Within DFT (PBEsol), BaAgF5 in P-1 is found to have a lowest optical phonon at the zone centre (negative if imaginary) of 54.19 cm⁻¹.

Within r2SCAN+SOC, a Tl substitutional on Al in UNi4Al in F-43m (1 in 4) is found to have a density of states within about 0.4 eV of the Fermi level of 1.304 states/eV per atom.